Calculated properties

[rev-vdW-DF2//r2SCAN+rVV10] Cl-terminated Ge(001)-(2×1), neutral S atom on Ge's site, surface supercell of 1.28 nm² (remark: r2SCAN+rVV10 missed its lab check; the dopant has lost some of that site's bonds): segregation energy from the ninth atomic layer to the fourth atomic layer (between the dimer rows) (negative if favourable) = -0.19 eV